First-principles data

Calculations on the F_N defect in NbO-type MoN (site fraction 1/12) with HSE06 yield a substitution energy of -2.4 eV.
Calculations on Na substituting for Ca in CaCuF5 [C2/c] (1 in 4) with WC (remark: not the ground state; doubtful: it includes the strain energy of another functional's geometry) yield a substitution energy of 6.2 eV.
Calculations on Bi substituting for Sn (site 1 of 3) in Ba2MgAg3Sn4 [C222] (1 in 12) with HSE06 yield a substitution energy of -0.1 eV.
With PBEsol, we obtain for the Lu_Y defect (next to 3 As, 2 Bi and 1 Se) in Y4BiAs2Se [P2/m, no. 10] (site fraction 1/16) a substitution energy of 0.3 eV.